Relaxed structures from a DFT study of interstitial Ti at the perfect screw dislocation in Si (Fd-3m)

They can include metastable forms and reference structures, such as a clean host or a free molecule. Learned potentials proposed many of the starting structures, and made any amorphous part.

The defect in the dipole's cell (Si576Ti, net moment 2 μB), relaxed in r2SCAN:
577
Lattice="20.3435 -18.8596 1.9249 19.8426 18.8596 -1.9245 0 0 15.3992" pbc="T T T"
Si 28.889 9.809 -0.952
Si 13.282 8.974 -0.695
Si 26.657 9.058 -0.741
Si 13.277 6.616 -0.627
Si 15.503 9.775 -0.554
Si 24.412 13.009 -0.576
Si 17.761 5.875 -0.461
Si 24.438 5.917 -0.532
Si 19.973 9.039 -0.493
Si 22.194 9.844 -0.535
Si 15.504 12.132 -0.522
Si 22.19 12.202 -0.484
Si 19.979 6.682 -0.45
Si 17.723 12.934 -0.444
Si 17.787 3.521 -0.32
Si 17.705 15.288 -0.312
Si 19.916 16.105 -0.289
Si 13.568 -0.454 0.05
Si 26.709 -0.358 0.045
Si 15.732 0.363 -0.028
Si 39.063 0.386 0.011
Si 19.853 18.456 -0.042
Si 5.598 0.443 0.082
Si 24.653 -3.499 0.397
Si 13.502 -2.814 0.361
Si 5.489 2.788 0.36
Si 34.532 3.487 0.404
Si 26.876 -2.687 0.539
Si 28.823 0.506 0.508
Si 11.318 -3.705 0.645
Si 32.322 2.666 0.552
Si 7.719 3.513 0.609
Si 11.305 -6.024 0.721
Si 7.712 5.889 0.703
Si 29.148 -6.646 0.831
Si 30.007 6.675 0.862
Si 30.017 9.031 0.93
Si 9.054 -6.691 1.045
Si 9.926 6.66 1.047
Si 9.925 9.026 0.965
Si 31.353 -5.844 1.16
Si 31.341 -3.45 1.22
Si 27.717 3.667 1.229
Si 27.758 5.99 1.166
Si 12.157 9.782 1.179
Si 25.545 9.846 1.231
Si 12.202 2.678 1.35
Si 14.408 5.845 1.342
Si 25.545 12.211 1.297
Si 6.764 -2.665 1.38
Si 16.631 6.645 1.438
Si 23.321 6.705 1.402
Si 16.626 9.001 1.386
Si 23.317 9.062 1.371
Si 18.846 9.805 1.431
Si 14.38 12.918 1.388
Si 4.546 -3.487 1.5
Si 33.586 -2.781 1.525
Si 25.541 2.787 1.547
Si 14.423 3.487 1.492
Si 21.101 5.902 1.481
Si 18.84 12.16 1.473
Si 21.058 12.967 1.464
Si 10.285 -0.551 1.604
Si 18.908 2.735 1.64
Si 21.117 3.546 1.617
Si 21.032 15.321 1.606
Si 33.523 -0.438 1.85
Si 23.332 -0.382 1.925
Si 2.2 0.416 1.909
Si 12.403 0.354 1.884
Si 18.983 0.384 1.903
Si 25.498 0.43 1.858
Si 35.734 0.365 1.933
Si 16.777 -0.432 1.954
Si 6.678 -0.339 2.029
Si 19.165 -16.123 2.186
Si 21.375 -15.305 2.205
Si 21.279 -3.54 2.209
Si 16.83 -2.785 2.187
Si 21.351 -12.949 2.335
Si 19.09 -6.699 2.339
Si 21.308 -5.893 2.349
Si 14.618 -3.591 2.292
Si 23.489 -2.724 2.255
Si 35.668 2.708 2.272
Si 4.364 3.576 2.287
Si 16.888 -12.214 2.378
Si 23.569 -12.145 2.409
Si 16.879 -9.858 2.427
Si 23.568 -9.787 2.441
Si 19.1 -9.054 2.383
Si 14.631 -5.946 2.422
Si 14.666 -13.016 2.474
Si 25.792 -6.622 2.514
Si 10.154 -2.775 2.513
Si 12.411 -9.092 2.628
Si 25.787 -8.978 2.577
Si 12.416 -6.744 2.633
Si 28.043 -3.482 2.581
Si 31.155 3.488 2.577
Si 28.028 -5.852 2.7
Si 8.814 2.869 2.655
Si 31.15 5.85 2.709
Si 8.711 0.563 2.932
Si 28.754 0.558 2.947
Si 28.889 9.831 2.907
Si 7.935 -5.87 3.037
Si 11.058 5.852 3.04
Si 32.501 -6.72 3.085
Si 28.892 2.877 3.077
Si 26.652 6.725 3.143
Si 26.657 9.079 3.138
Si 7.947 -3.5 3.156
Si 30.254 -2.751 3.202
Si 11.061 3.485 3.183
Si 13.282 6.638 3.223
Si 13.276 9.001 3.152
Si 24.431 5.934 3.328
Si 15.505 9.779 3.294
Si 22.191 9.837 3.311
Si 15.5 12.134 3.322
Si 24.41 12.996 3.263
Si 34.712 -3.587 3.438
Si 17.754 5.869 3.387
Si 19.974 6.677 3.396
Si 19.97 9.033 3.354
Si 22.188 12.194 3.362
Si 17.719 12.938 3.405
Si 3.398 -2.719 3.483
Si 15.559 2.699 3.475
Si 17.775 3.513 3.527
Si 24.432 3.581 3.462
Si 17.697 15.293 3.537
Si 36.927 -2.784 3.551
Si 22.227 2.769 3.567
Si 19.909 16.106 3.564
Si 3.244 -0.379 3.823
Si 36.898 -0.432 3.799
Si 26.722 -0.34 3.767
Si 15.603 0.357 3.83
Si 22.273 0.418 3.83
Si 39.098 0.385 3.846
Si 19.844 18.455 3.837
Si 13.378 -0.459 3.932
Si 20.089 -0.403 3.858
Si 5.409 0.436 3.901
Si 32.503 0.363 3.873
Si 22.499 -16.093 4.104
Si 18.04 -15.341 4.144
Si 17.949 -3.57 4.127
Si 20.159 -2.755 4.104
Si 24.631 -3.49 4.243
Si 13.489 -2.804 4.21
Si 30.388 -0.549 4.17
Si 5.475 2.794 4.212
Si 18.013 -12.985 4.281
Si 24.689 -12.93 4.337
Si 20.231 -12.178 4.27
Si 20.222 -9.821 4.31
Si 15.755 -6.727 4.335
Si 22.436 -6.659 4.3
Si 17.972 -5.925 4.258
Si 34.525 3.49 4.255
Si 13.538 -12.24 4.443
Si 15.758 -9.083 4.368
Si 22.444 -9.017 4.351
Si 24.657 -5.851 4.395
Si 26.848 -2.67 4.362
Si 32.304 2.685 4.406
Si 26.911 -12.148 4.507
Si 13.539 -9.888 4.506
Si 26.911 -9.793 4.518
Si 11.258 -3.527 4.46
Si 7.659 3.685 4.495
Si 11.265 -5.901 4.558
Si 7.67 6.004 4.569
Si 29.147 -6.683 4.686
Si 30.015 6.657 4.697
Si 29.14 -9.041 4.762
Si 9.929 9.024 4.817
Si 30.019 9.018 4.77
Si 9.05 -6.666 4.906
Si 9.922 6.667 4.893
Si 31.399 -6.016 5.006
Si 27.788 5.918 5.025
Si 31.412 -3.696 5.067
Si 27.783 3.56 5.09
Si 12.162 9.767 5.057
Si 25.528 9.875 5.085
Si 6.775 -2.698 5.201
Si 12.213 2.65 5.229
Si 14.406 5.837 5.191
Si 16.626 9 5.235
Si 23.31 9.069 5.225
Si 25.53 12.227 5.154
Si 14.386 12.903 5.244
Si 4.554 -3.506 5.338
Si 14.431 3.473 5.347
Si 21.092 5.909 5.333
Si 16.63 6.641 5.289
Si 23.309 6.714 5.256
Si 18.849 9.804 5.28
Si 18.844 12.161 5.32
Si 21.065 12.969 5.312
Si 33.599 -2.815 5.372
Si 25.565 2.794 5.381
Si 8.692 0.532 5.454
Si 18.897 2.737 5.488
Si 21.106 3.555 5.467
Si 21.043 15.326 5.45
Si 33.666 -0.458 5.698
Si 6.574 -0.373 5.734
Si 18.96 0.385 5.733
Si 25.627 0.447 5.676
Si 16.773 -0.434 5.76
Si 23.42 -0.371 5.769
Si 2.205 0.413 5.811
Si 35.832 0.357 5.774
Si 12.301 0.324 5.879
Si 19.172 -16.125 6.029
Si 16.823 -2.785 6.028
Si 21.382 -15.314 6.051
Si 14.613 -3.595 6.137
Si 21.282 -3.531 6.064
Si 23.495 -2.715 6.112
Si 35.68 2.698 6.109
Si 4.361 3.573 6.143
Si 21.356 -12.958 6.184
Si 16.886 -12.211 6.229
Si 19.1 -9.051 6.235
Si 19.091 -6.695 6.194
Si 21.31 -5.887 6.202
Si 14.665 -13.014 6.33
Si 23.574 -12.155 6.26
Si 16.879 -9.855 6.279
Si 23.565 -9.799 6.29
Si 14.631 -5.949 6.263
Si 12.407 -9.088 6.449
Si 25.792 -9.017 6.421
Si 12.408 -6.732 6.435
Si 25.783 -6.655 6.356
Si 28 -3.51 6.395
Si 8.822 2.756 6.363
Si 31.131 3.483 6.443
Si 28.008 -5.874 6.541
Si 10.165 -2.883 6.507
Si 31.139 5.85 6.56
Si 30.365 -0.586 6.656
Si 10.267 -0.577 6.784
Si 28.892 9.811 6.752
Si 7.918 -5.864 6.899
Si 30.248 -2.895 6.908
Si 11.041 5.848 6.886
Si 32.51 -6.744 6.983
Si 7.917 -3.498 7.037
Si 28.9 2.798 7.004
Si 11.029 3.48 7.006
Si 26.642 6.741 6.955
Si 13.283 8.97 7.009
Si 26.652 9.085 6.968
Si 13.278 6.614 7.074
Si 15.504 9.771 7.146
Si 24.413 13.007 7.128
Si 17.761 5.877 7.241
Si 24.43 5.935 7.171
Si 19.972 9.04 7.208
Si 22.193 9.845 7.167
Si 15.505 12.128 7.177
Si 22.189 12.202 7.218
Si 34.716 -3.605 7.289
Si 3.417 -2.722 7.325
Si 15.578 2.708 7.336
Si 24.438 3.582 7.298
Si 19.98 6.683 7.253
Si 17.724 12.931 7.255
Si 36.924 -2.791 7.409
Si 22.228 2.77 7.405
Si 17.788 3.523 7.385
Si 17.706 15.286 7.385
Si 19.916 16.103 7.409
Si 32.394 0.304 7.569
Si 22.264 0.417 7.645
Si 3.378 -0.378 7.684
Si 20.065 -0.402 7.692
Si 26.628 -0.375 7.688
Si 36.879 -0.442 7.683
Si 15.733 0.365 7.675
Si 39.067 0.382 7.712
Si 19.853 18.454 7.66
Si 13.57 -0.452 7.752
Si 5.601 0.441 7.784
Si 28.737 0.584 7.854
Si 22.494 -16.093 7.964
Si 18.046 -15.341 7.987
Si 17.94 -3.565 7.975
Si 20.15 -2.753 7.952
Si 18.015 -12.987 8.127
Si 20.233 -12.18 8.116
Si 22.435 -6.664 8.149
Si 17.965 -5.921 8.109
Si 24.634 -3.506 8.091
Si 13.504 -2.812 8.062
Si 5.489 2.786 8.061
Si 34.523 3.464 8.088
Si 24.69 -12.931 8.197
Si 20.223 -9.825 8.158
Si 15.752 -9.083 8.219
Si 22.443 -9.021 8.199
Si 15.746 -6.726 8.186
Si 24.657 -5.865 8.24
Si 26.854 -2.697 8.221
Si 32.309 2.622 8.218
Si 13.527 -12.23 8.292
Si 11.319 -3.703 8.347
Si 7.719 3.511 8.31
Si 26.905 -12.131 8.405
Si 13.525 -9.866 8.353
Si 26.907 -9.781 8.396
Si 11.307 -6.022 8.422
Si 7.711 5.886 8.405
Si 29.142 -6.681 8.531
Si 29.143 -9.041 8.614
Si 30.021 6.654 8.557
Si 30.024 9.018 8.629
Si 9.056 -6.689 8.749
Si 9.925 9.02 8.67
Si 9.926 6.656 8.75
Si 31.368 -5.941 8.861
Si 31.369 -3.583 8.914
Si 27.712 3.705 8.869
Si 27.759 6.022 8.865
Si 12.161 9.766 8.892
Si 25.544 9.849 8.944
Si 14.407 5.848 9.047
Si 25.545 12.213 9.004
Si 6.764 -2.665 9.081
Si 12.202 2.679 9.052
Si 16.63 6.646 9.14
Si 23.321 6.708 9.111
Si 16.625 9.003 9.09
Si 23.316 9.065 9.076
Si 18.846 9.806 9.133
Si 14.383 12.91 9.091
Si 4.546 -3.489 9.202
Si 33.589 -2.833 9.213
Si 25.545 2.794 9.228
Si 14.422 3.489 9.194
Si 21.102 5.904 9.186
Si 18.839 12.161 9.175
Si 21.057 12.967 9.166
Si 10.285 -0.549 9.305
Si 18.915 2.736 9.344
Si 21.128 3.548 9.324
Si 21.031 15.321 9.306
Si 33.485 -0.495 9.49
Si 25.491 0.44 9.537
Si 23.327 -0.379 9.619
Si 35.705 0.34 9.613
Si 2.2 0.416 9.609
Si 12.404 0.355 9.585
Si 18.984 0.386 9.615
Si 16.778 -0.431 9.661
Si 6.679 -0.339 9.731
Si 19.165 -16.126 9.88
Si 21.374 -15.307 9.903
Si 21.277 -3.539 9.909
Si 16.831 -2.785 9.889
Si 35.669 2.688 9.949
Si 21.348 -12.953 10.035
Si 19.088 -6.702 10.04
Si 21.306 -5.894 10.05
Si 14.619 -3.591 9.993
Si 23.487 -2.721 9.955
Si 4.364 3.576 9.987
Si 16.88 -12.224 10.076
Si 23.566 -12.149 10.11
Si 16.874 -9.865 10.126
Si 23.564 -9.792 10.141
Si 19.096 -9.059 10.083
Si 14.631 -5.947 10.123
Si 14.656 -13.033 10.167
Si 25.783 -6.635 10.211
Si 10.154 -2.774 10.214
Si 12.414 -9.095 10.327
Si 25.783 -8.988 10.277
Si 12.416 -6.745 10.334
Si 28.006 -3.518 10.258
Si 28.754 0.494 10.296
Si 31.153 3.435 10.254
Si 28.02 -5.879 10.395
Si 8.813 2.869 10.356
Si 31.148 5.814 10.415
Si 8.712 0.563 10.634
Si 28.893 9.824 10.604
Si 7.935 -5.868 10.739
Si 28.836 2.852 10.693
Si 11.058 5.853 10.744
Si 32.508 -6.741 10.809
Si 30.242 -2.888 10.841
Si 26.664 9.066 10.846
Si 7.947 -3.499 10.857
Si 11.06 3.486 10.884
Si 13.282 6.639 10.931
Si 26.663 6.705 10.862
Si 13.276 9.002 10.866
Si 24.439 5.927 11.032
Si 15.504 9.782 10.998
Si 22.191 9.838 11.015
Si 15.499 12.138 11.03
Si 24.409 12.998 10.967
Si 34.718 -3.595 11.143
Si 17.754 5.869 11.088
Si 19.974 6.677 11.099
Si 19.969 9.033 11.056
Si 22.187 12.195 11.064
Si 17.718 12.94 11.108
Si 36.929 -2.789 11.25
Si 3.397 -2.719 11.184
Si 15.561 2.699 11.176
Si 17.777 3.513 11.228
Si 24.463 3.574 11.171
Si 17.696 15.296 11.241
Si 22.25 2.765 11.271
Si 19.907 16.107 11.264
Si 26.782 -0.349 11.385
Si 30.345 -0.668 11.526
Si 3.244 -0.378 11.524
Si 36.876 -0.437 11.493
Si 32.526 0.306 11.53
Si 15.602 0.356 11.533
Si 22.302 0.415 11.544
Si 39.083 0.382 11.54
Si 19.836 18.457 11.534
Si 13.378 -0.46 11.633
Si 20.108 -0.402 11.566
Si 5.409 0.437 11.601
Si 22.498 -16.094 11.803
Si 18.04 -15.35 11.837
Si 17.952 -3.571 11.828
Si 20.164 -2.755 11.807
Si 24.641 -3.482 11.938
Si 13.489 -2.805 11.911
Si 5.475 2.796 11.912
Si 18.007 -12.992 11.979
Si 24.69 -12.929 12.037
Si 20.228 -12.181 11.97
Si 20.222 -9.823 12.01
Si 15.753 -6.732 12.035
Si 22.441 -6.656 11.999
Si 17.972 -5.927 11.959
Si 34.59 3.492 11.953
Si 13.532 -12.259 12.139
Si 15.754 -9.091 12.067
Si 22.445 -9.016 12.051
Si 24.664 -5.844 12.093
Si 26.865 -2.667 12.055
Si 32.407 2.641 12.056
Si 26.912 -12.145 12.208
Si 13.534 -9.901 12.205
Si 26.913 -9.79 12.22
Si 11.258 -3.529 12.16
Si 7.659 3.688 12.196
Si 11.265 -5.904 12.257
Si 7.671 6.008 12.27
Si 29.147 -6.676 12.392
Si 30.022 6.644 12.392
Si 29.142 -9.036 12.465
Ti 30.146 1.604 12.461
Si 9.93 9.033 12.521
Si 30.018 9.009 12.467
Si 9.05 -6.671 12.604
Si 9.922 6.674 12.595
Si 31.395 -5.996 12.715
Si 27.82 5.848 12.723
Si 31.413 -3.668 12.783
Si 27.815 3.463 12.827
Si 12.156 9.79 12.765
Si 25.531 9.868 12.787
Si 6.773 -2.697 12.901
Si 12.212 2.649 12.928
Si 14.406 5.835 12.893
Si 16.626 9.001 12.937
Si 23.312 9.064 12.924
Si 25.532 12.222 12.854
Si 4.552 -3.504 13.04
Si 14.431 3.472 13.047
Si 21.095 5.904 13.033
Si 16.629 6.642 12.99
Si 23.313 6.707 12.958
Si 18.848 9.806 12.98
Si 18.843 12.163 13.021
Si 14.383 12.918 12.951
Si 21.064 12.972 13.013
Si 33.608 -2.812 13.075
Si 25.583 2.767 13.101
Si 8.691 0.533 13.154
Si 18.904 2.735 13.185
Si 21.114 3.55 13.166
Si 21.041 15.328 13.151
Si 33.635 -0.461 13.429
Si 6.573 -0.372 13.434
Si 18.968 0.383 13.433
Si 25.732 0.429 13.371
Si 16.778 -0.436 13.459
Si 23.49 -0.374 13.469
Si 35.812 0.347 13.473
Si 2.199 0.416 13.508
Si 12.299 0.323 13.579
Si 19.169 -16.127 13.728
Si 21.38 -15.313 13.75
Si 16.824 -2.787 13.728
Si 14.614 -3.597 13.836
Si 21.294 -3.529 13.764
Si 23.513 -2.716 13.815
Si 35.686 2.687 13.832
Si 4.361 3.578 13.842
Si 21.357 -12.956 13.883
Si 16.884 -12.215 13.93
Si 19.1 -9.052 13.935
Si 19.094 -6.695 13.893
Si 21.314 -5.886 13.902
Si 14.657 -13.01 14.035
Si 23.577 -12.148 13.959
Si 16.877 -9.857 13.979
Si 23.572 -9.79 13.99
Si 14.63 -5.952 13.963
Si 12.405 -9.096 14.148
Si 25.8 -8.999 14.121
Si 12.407 -6.737 14.134
Si 25.8 -6.632 14.056
Si 28.032 -3.451 14.092
Si 8.822 2.756 14.062
Si 28.025 -5.828 14.239
Si 10.163 -2.884 14.206
Si 31.089 3.505 14.209
Si 31.121 5.863 14.274
Si 30.378 -0.338 14.421
Si 10.265 -0.578 14.483
Si 7.918 -5.865 14.596
Si 30.266 -2.706 14.563
Si 11.041 5.849 14.584
Si 26.657 6.703 14.647
Si 32.499 -6.711 14.699
Si 7.916 -3.499 14.735
Si 11.029 3.481 14.705
Si 28.932 2.655 14.818
Si 34.714 -3.588 15.005
Si 3.416 -2.719 15.025
Si 15.578 2.705 15.032
Si 24.44 3.562 15.008
Si 36.924 -2.784 15.114
Si 22.229 2.762 15.107
Si 22.293 0.41 15.337
Si 32.425 0.351 15.339
Si 3.374 -0.376 15.381
Si 20.084 -0.405 15.386
Si 36.874 -0.434 15.387
Si 22.493 -16.09 15.663
Si 18.049 -15.342 15.69
Si 17.943 -3.566 15.674
Si 20.155 -2.755 15.65
Si 18.015 -12.987 15.829
Si 20.233 -12.179 15.815
Si 22.441 -6.66 15.849
Si 17.965 -5.922 15.807
Si 24.693 -12.925 15.896
Si 20.225 -9.823 15.857
Si 15.75 -9.084 15.919
Si 22.446 -9.017 15.899
Si 15.745 -6.727 15.885
Si 24.664 -5.857 15.941
Si 13.519 -12.234 16.002
Si 26.908 -12.12 16.104
Si 13.521 -9.868 16.054
Si 26.913 -9.768 16.095
Si 29.147 -9.016 16.313
